Calculated properties

## niobium monophosphide (space group I4₁md), isolated 0.67 nm thick (100) slab, 4 atomic layers
RPBE on rescaled r²SCAN geometries results
remark: this method missed its lab check on elements' work functions
work function Φ: 4.54 eV